According to r²SCAN, triclinic W2CuBiO8 (P-1, no. 2) has an electrons per atom (filled shells, W 5d) of 3.1, a band centre from the valence band top (filled shells, W 5d) of -6.31 eV, an electrons per atom (filled shells, O 2p) of 4.9 and a band centre from the valence band top (filled shells, O 2p) of -4.86 eV.
At the r²SCAN level, monoclinic KCsC4N6 (C2/c, no. 15) shows an electrons per atom (filled shells, Cs 5p) of 6.0, a band centre from the valence band top (filled shells, Cs 5p) of -6.53 eV, an electrons per atom (filled shells, K 3p) of 6.0, a band centre from the valence band top (filled shells, K 3p) of -11.70 eV, an electrons per atom (filled shells, C 2p) of 2.2 and a band centre from the valence band top (filled shells, C 2p) of -4.42 eV.